* Cu2SbSn (space group P-6m2, no. 187): r2SCAN meta-GGA formation energy from the elements 0.01 eV per atom